MACE-MPA-0 (machine-learned potential) predicts that orthorhombic Rb₂CuBr₃Cl [Amm2] (remark: not the ground state; without LO-TO splitting) has a highest zone-center phonon frequency of 255 cm-1.